Computed values

aluminum nitride (AlN), Ca(Al)-Ca(Al), charge +1, spin 3/2, about C1 symmetry, nucleus: Al with 4 N at 1.85 to 1.90 Å, 3.54 Å from the atom with the most spin
functional: DD-PBE0 on HSE06 geometries
remark: the ground state is unsure
net spin within the atom's Voronoi cell: -0.006 electrons

alpha-Al2O3 (R-3c), Pb(Al) center, net spin moment: 0 μB for charge +1, 1 μB for charge 0
functional: r2SCAN + one-dimensional multiphonon theory with HSE06 coupling
remark: such values missed their lab check badly, and real capture can be far faster
direct multiphonon-emission cross section for valence-band hole capture at 300 K, q = 0: 1.2e-21 cm²

amorphous Ga-Zn oxide (Ga:Zn = 1:5), O atom (neighbours Ga at 1.78 Å (which has 4 O), Ga at 1.79 Å (4 O); 3.28 Å from the defect) at an O vacancy holding one H (charge -1; as H on metal; the missing O was bonded to 2 Ga and 1 Zn; nearest metals Ga at 1.6 Å, Zn at 2.0 Å, Ga at 2.9 Å, Zn at 3.0 Å and Zn at 3.3 Å)
functional: r2SCAN
remark: not checked against measurements; a learned potential made the glass; metals trap two of the electrons, and in HSE06 such forms are almost never as stable as charge +1; without the cell's charged background, about 0.2 eV higher per unit of positive charge; with the core hole its sign may differ
initial-state contribution to the O 1s binding energy shift from the average over O atoms in the defect-free film: -0.49 eV
O 1s BE shift (initial state only, same atom, defective minus pristine): -0.81 eV

clean MgO(100) surface, ligand transfer O* + TaF5 → O-TaF4* + F*, which hands F to a top Mg atom (originally bonded to 5 O), surface area of 1.41 nm² per cell
functional: rev-vdW-DF2//r2SCAN+rVV10
remark: not checked against measurements; a halogen has also taken the site of a surface O
reaction energy relative to the separated reactants, at the most favorable site found: -3.40 eV

(110)-oriented aluminum with 1.1 × 10¹⁴ chlorine atoms/cm² added to its bare surface, recoil ejection of Cl from the surface, Cl recoil perpendicular to and away from the surface, outermost site, 1 Cl–Al surface bond, cell area 0.90 nm², 0 K
functional: r2SCAN molecular dynamics
remark: not checked against measurements
estimated final outward KE of ejected Cl following a recoil of 5.661 eV: 1.15 eV

amorphous In-Ga-Zn oxide (In:Ga:Zn = 4:1:1), O atom (neighbours Ga at 1.90 Å (which has 4 O), In at 2.23 Å (5 O), In at 2.26 Å (6 O), In at 2.28 Å (6 O); 3.59 Å from the defect) at an O vacancy with one H 4.2 Å away (charge -1; as H on metal; the missing O was bonded to 1 In and 2 Ga; the metals nearest to the vacant site are Zn at 1.7 Å, In at 1.8 Å, In at 2.3 Å, In at 2.4 Å and Ga at 3.5 Å)
functional: r2SCAN
remark: not checked against measurements; a learned potential made the glass; metals trap two of the electrons, and in HSE06 such forms are almost never as stable as charge +1; without the cell's charged background, about 0.2 eV higher per unit of positive charge; with the core hole its sign may differ
initial-state contribution to the O 1s binding energy shift from the average over O atoms in the defect-free film: -0.21 eV
O 1s BE shift (initial state only, same atom, defective minus pristine): -0.41 eV

Al-site-doped AlP (F-43m) with 7.6×10²⁰ Sn atoms per cm³ (3.12% of that sublattice), neutral dopants in a periodic supercell, undoped r2SCAN lattice parameters, without SOC
functional: HSE06 on r2SCAN geometries
remark: not checked against measurements
shift of the valence band maximum on doping, referenced to the host atomic cores: -0.036 eV
spectral weight retained by the valence band edge: 99 %
fraction of the valence band edge state on tin: 0.9 %
change in CBM energy due to doping, with the host atom cores as reference: -0.074 eV
unfolded weight at the conduction band edge Ec: 99 %
CBM weight on Sn: 4.6 %

single F atom adsorbed on clean InP(110)
functional: PBEsol
remark: not checked against measurements
adatom adsorption energy, E_ads = E(slab+atom) − E(slab) − E(atom): -3.565 eV

gallium nitride (GaN), O(N)-Fe(Ga), charge 0, spin 2, about Cs symmetry, nucleus: Ga with 4 N at 1.91 to 1.97 Å, 3.18 Å from the atom with the most spin, mean of 2 alike
functional: r2SCAN on HSE06 geometries
remark: the isotropic part lacks core polarization; in a test radical the isotropic part was over 25% off the all-electron value
isotropic hyperfine parameter a(⁶⁹Ga): 6.07 MHz
⁶⁹Ga anisotropic hyperfine parameter b (A∥ = a + 2b): 0.66 MHz

Si, Te(Si)-Ga(Si), charge 0, spin 1/2, about C3v symmetry, nucleus: Si with 4 Si at 2.35 to 2.36 Å, 5.77 Å from the atom with the most spin, mean of 6 alike
functional: HSE06
remark: the cell is far too small for this state; sensitive to the k-mesh; the isotropic part lacks core polarization
smallest-magnitude principal value of the ²⁹Si hyperfine tensor: -21.0 MHz
median-magnitude eigenvalue of A(²⁹Si): -21.1 MHz
²⁹Si principal hyperfine coupling constant of largest magnitude: -22.0 MHz

clean Rh(111) single-crystal surface, ordered monolayer of the sulfonic acid C4H10O3S (R-SO3H → RSO3* + ½ H2, R = butyl), Γ = 4.02 molecules nm⁻², 1/cell
functional: rev-vdW-DF2
remark: this kind of calculation missed its lab check
coating thickness t (highest atom of the surface before coating to highest atom of the monolayer, H ignored): 7.0 Å

the aqueous cleavage of the Si-O bond of Si(CH2NH2)(OH)2-OSiH3 (a cluster model of a low-k film or a silane's monolayer) by HF with H3O⁺, 3 further explicit waters, etchant at 1 mol/L, its parts already together, associative path
functional: ωB97M-V/C-PCM//B3LYP-D4
remark: this method missed its lab check; the change with temperature is unreliable
common logarithm of the transition-state theory (TST) rate per bond per second with 1 molar pre-associated etchant at 80 °C: 8.0

monoclinic Ga2O3, F(O)-Ca(Ga), charge +1, spin 1/2, on the O site with 3 Ga at a mean 1.91 Å and the Ga site with 6 O at a mean 2.00 Å, about C1 symmetry, nucleus: Ga with 6 O at 1.93 to 2.07 Å, 2.07 Å from the atom with the most spin
functional: r2SCAN on HSE06 geometries
remark: the isotropic part lacks core polarization; in a test radical the isotropic part was over 25% off the all-electron value
isotropic hyperfine parameter a(⁶⁹Ga): -44.2 MHz
⁶⁹Ga anisotropic hyperfine parameter b (A∥ = a + 2b): -0.58 MHz

transition state for gas-phase ligand exchange between Ir(CH3)3F3 and Al(CH3)3 to give Ir(CH3)4F2 and Al(CH3)2F, on the doublet potential energy surface
functional: ωB97X-D3(BJ)
length of the breaking Ir–F bond: 1.99 Å
bond order (Mayer) of the Ir–F bond undergoing cleavage: 0.43
length of the breaking Al–C bond: 2.00 Å
bond order (Mayer) of the Al–C bond undergoing cleavage: 0.93
incipient Ir–C bond distance: 3.22 Å
BO_Mayer(Ir–C) of the forming bond: 0.11

mono-H-terminated Ge(110), one H per top-layer Ge, etch step Cl2(g) → Cl (on a further Ge) + Cl (on the site's own Ge and its neighbour Ge), with the surface's Ge-Ge and Ge-Ge parted (the first reaction of Cl2 near the Ge-Ge back bond of (*Ge)(*GeH)2GeCl), surface area of 1.36 nm² per cell
functional: r2SCAN+rVV10
remark: this method missed its lab check on barriers; another bond may react more easily
activation energy from the adsorbed state: 0.60 eV
apparent activation barrier relative to the separated reactants: 0.32 eV
Ea,rev: 1.08 eV
Ea,overall (largest rise from any state to a later one): 0.60 eV

amorphous In-Ga-Zn-O (In:Ga:Zn = 2:3:1), Ga atom (bonded to 5 O; to 4 O without the defect; 3.64 Å from the defect) at an O vacancy holding one H (charge +1; as H on metal; the missing O was bonded to 2 In, 1 Ga and 1 Zn; nearest metals Ga at 2.1 Å, In at 2.2 Å, Zn at 2.3 Å, In at 2.9 Å and Ga at 3.5 Å)
functional: r2SCAN
remark: not checked against measurements; a learned potential made the glass; without the cell's charged background, about 0.2 eV higher per unit of positive charge; with the core hole its sign may differ
initial-state contribution to the Ga 1s binding energy shift from the average over Ga atoms in the defect-free film: 0.04 eV
Ga 1s BE shift (initial state only, same atom, defective minus pristine): 0.02 eV

CH3N(CH3)CH2CHCH2 on the Ni/Si-terminated NiSi(010) surface (b < a < c setting)
functional: r2SCAN+rVV10//rev-vdW-DF2
remark: the same calculation in rev-vdW-DF2 missed its lab check on binding energies
harmonic free energy of adsorption at 10 Pa and 200 °C: -1.80 eV
harmonic free energy of adsorption at 10 Pa and 300 °C: -1.47 eV
harmonic free energy of adsorption at 10 Pa and 400 °C: -1.15 eV

clean h-La2O3(0001) surface, Hf atom (bonded to 4 N, and to O of the surface) of intact adsorbed Hf(NMe2)4, adsorbate coverage of 0.83 per nm²
functional: r2SCAN ΔSCF on r2SCAN+rVV10 geometries
remark: not checked against measurements; a little less sure, as it converged slowly; less sure for a transition metal in a compound
Hf 4f7/2 chemical shift ΔEB relative to Hf with 4 N nearest neighbours in Hf(NMe2)4 vapour: -0.30 eV
final-state (screening) contribution to the Hf 4f7/2 core-level shift relative to Hf bonded to 4 N in gaseous Hf(NMe2)4: -1.00 eV

gas-phase dissociative ionization e⁻ + La(OH)(OEt)2 → La(OEt)2 + OH⁺ + 2 e⁻
functional: PBE0-D3(BJ)//ωB97X-D3(BJ)
remark: not checked against measurements
thermochemical threshold at 0 K: 17.90 eV

the transition state of the gas-phase protolysis WHCl5 + H2 → WH2Cl4 + HCl, singlet path
functional: ωB97X-D3(BJ)
length of the breaking W–Cl bond: 2.61 Å
bond order (Mayer) of the W–Cl bond undergoing cleavage: 0.55
breaking H–H bond length: 1.07 Å
Mayer bond order of the breaking H-H bond: 0.30
incipient W–H bond distance: 1.82 Å
BO_Mayer(W–H) of the forming bond: 0.57

amorphous In-Zn oxide (In:Zn = 2:1), Zn atom (bonded to 4 O; 3.83 Å from the defect) at interstitial H (charge -1; as a hydroxyl; nearest metals Zn at 2.5 Å, Zn at 2.6 Å, Zn at 2.6 Å, In at 2.7 Å and In at 2.8 Å)
functional: r2SCAN
remark: such values missed their lab check; a learned potential made the glass; it may ionize in a larger cell; metals trap two of the electrons, and in HSE06 such forms are almost never as stable as charge +1
nuclear quadrupole coupling constant C_Q of ⁶⁷Zn: 25.7 MHz
asymmetry parameter η of the electric field gradient tensor: 0.52

osmium silicide (OsSi) (Pm-3m), substrate-free layer, 2.91 nm thick, parallel to the (110) plane, thickness of 14 atomic planes
functional: PBEsol + non-self-consistent spin-orbit coupling on rescaled r2SCAN geometries
N(EF): 0.275 states/(eV atom)

C (Fd-3m), As on C's site next to interstitial C, in its lowest form at each charge
functional: r2SCAN
relaxation volume at charge -1, Fermi level at the top of the valence band: 21.5 Å^3
relaxation volume (charge state -1, electron reservoir at the CBM): 20.7 Å^3
lower bound over defect orientations of the formation energy change per unit tensile biaxial strain in the (001) plane, charge -1, Fermi level at VBM: -1324 meV/%
biaxial strain coefficient of the defect formation energy ((001) plane, tensile positive), highest value over all orientations, charge state -1, Fermi energy at the valence-band edge: -597 meV/%
strain sensitivity of the defect formation energy under [110] uniaxial tensile stress, signed minimum over orientations (q = -1, Fermi level at VBM): -727 meV/%
maximum strain derivative of the defect formation energy over orientations, uniaxial tension along [110], charge state -1, Fermi level at the VBM: -250 meV/%

amorphous In-Ga-Zn-O (In:Ga:Zn = 2:1:3), Zn atom (neighbours O at 2.01, 2.01 and 2.08 Å; H at 1.73 Å; nearest metal Zn at 3.05 Å; 1.73 Å from the defect) at an O vacancy holding one H (charge +1; as H on metal; the missing O was bonded to 2 In and 2 Zn; nearest metals Zn at 2.0 Å, In at 2.3 Å, In at 2.3 Å, Zn at 3.0 Å and Zn at 3.1 Å)
functional: r2SCAN ΔSCF
remark: not checked against measurements; a learned potential made the glass; without the cell's charged background, about 0.2 eV higher per unit of positive charge
Zn 2p core-level shift (CLS) from the mean Zn binding energy in the pristine film: 0.57 eV